Simulation summary

RPBE at r2SCAN's lattice predicts that a pair made of an oxygen self-interstitial and silicon on the hafnium site in o-hafnium dioxide in Pca2_1 (charge state 0, C1 symmetry) (remark: the structure may be metastable in r2SCAN) has a bond length O-O (at the defect) of 1.443 Å and a mean distance from Si to 2 O neighbours (for the defect's Si) of 1.765 Å.